DFT results

Within DFT (r2SCAN), Zn$_2$SnO$_4$ (P$_{4122}$) with Mo/(Mo+Zn) = 3.12% (7.7×10²⁰ cm⁻³) (periodic array of neutral dopants, site beside 6 O, at the undoped r2SCAN lattice, no spin-orbit coupling) (remark: not checked against measurements) is found to have a mean energy of the minority-spin Mo d level in the conduction band (above the valence band edge) of 4.65 eV, a bottom of the minority-spin Mo d level in the conduction band (above the valence band edge) of 4.24 eV, a top of the minority-spin Mo d level in the conduction band (above the valence band edge) of 5.01 eV, a filling of the minority-spin Mo d level in the conduction band of 0.0 % and a share on Mo of the minority-spin Mo d level in the conduction band of 56 %.